First-principles data

HSE06 gives tetragonal InRbTe2 (I4/mcm, no. 140) a calculated E_gap of 1.84 eV.
HSE06 predicts that cubic PtSSn (P213, no. 198) has a calculated E_gap of 1.14 eV.
HSE06 predicts that aluminate sodalite Al6Ca4O12S has a calculated E_gap of 4.95 eV.
HSE06 gives Sr2YOsO6 (P4/mnc) a calculated E_gap of 2.11 eV.
HSE06 gives monoclinic FeC6N2H6S2Cl2 (C2/c, no. 15) a calculated E_gap of 3.00 eV.
HSE06 predicts that trigonal Ge3SSe2 (P3m1, no. 156) has a calculated E_gap of 0.66 eV.
r2SCAN+U gives Li5Ni2CoMn2O10 (P1) a calculated E_gap of 1.73 eV.
r2SCAN predicts that tetragonal CoRh (P4/mmm, no. 123) has a calculated E_gap of 0.00 eV.
HSE06 predicts that HgZn3Te4 (Pmn21) has a calculated E_gap of 1.57 eV.
HSE06 predicts that orthorhombic MnO3Ti (Pnma, no. 62) has a calculated E_gap of 2.80 eV.
r2SCAN gives cubic Cu6SiZn (Fm-3m, no. 225) a calculated E_gap of 0.00 eV.
GW (G₀W₀@r2SCAN) predicts that Ca4MgO5 (C2/m) has a calculated E_gap of 6.79 eV.
HSE06 predicts that orthorhombic ClF3 (Pnma, no. 62) has a calculated E_gap of 4.88 eV.
HSE06 gives monoclinic HfMoSb4 (Cm, no. 8) a calculated E_gap of 0.00 eV.
r2SCAN+rVV10 predicts that FeB-type MnB (Pnma) has a calculated E_gap of 0.00 eV. In experiments on MnB (Pnma), the band gap is 0 eV (a metal, no gap).
HSE06 predicts that orthorhombic BaBrHO (Pnma, no. 62) has a calculated E_gap of 5.75 eV.